Computed values

Within PBE, AlCo (space group R-3m, #166) is found to have a density of states within about 0.2 eV of the Fermi level of 0.880 states/eV per atom, a mean Fermi velocity of 3.515 10⁵ m/s, a spin polarisation near the Fermi level of -27.25 % and a largest spin moment on one atom of 0.654 μB. Within PBE, PtSn4 (space group P4/nbm, #125) (fixed PtPb4 cell) (remark: doubtful) is found to have a density of states within about 0.2 eV of the Fermi level of 0.451 states/eV per atom. Within r2SCAN, Hf2CH (space group R-3m, #166) is found to have a density of states within about 0.2 eV of the Fermi level of 0.482 states/eV per atom and a mean Fermi velocity of 4.467 10⁵ m/s. Zr5TaC4 (space group P3m1) was studied in r²SCAN+rVV10, where its density of states within about 0.2 eV of the Fermi level equals 0.509 states/eV per atom. TiPtPd2Si4 (space group Pm, #6) (applied [010]–[001] shear of +4.5%) was studied in PBE, where its density of states within about 0.2 eV of the Fermi level equals 0.537 states/eV per atom, its energy relative to the unstrained cell equals 6.035 meV/atom and its shear stress equals 2.858 GPa. CoZnO2 (space group P3m1, #156) (+1.5% (0001) biaxial strain) was studied in PBE (remark: not the ground state; doubtful), where its density of states within about 0.2 eV of the Fermi level equals 0.358 states/eV per atom and its spin polarisation near the Fermi level equals -95.91 %. Pb2BiTaO6 (space group P4/mmm) (at 6 GPa) was studied in PBEsol, where its density of states within about 0.2 eV of the Fermi level equals 0.185 states/eV per atom. Hf2MoTi2N5 (space group Imm2, #44) (fixed Hf2ZrTi2N5 cell) was studied in PBEsol, where its density of states within about 0.2 eV of the Fermi level equals 0.554 states/eV per atom.